Simulation summary

Pb5 S1 Se2 Te2 in #107, (100) face, t_film = 9.3 Å / HSE06 / surface energy 0.18 J m⁻²
Li3NbO4 in I-43m, Al substituting for Nb, 1 in 4 / r²SCAN+D3(BJ) / computed max. energy gap near EF 3.506 eV / computed energy gap between occupied and unoccupied states 0.643 eV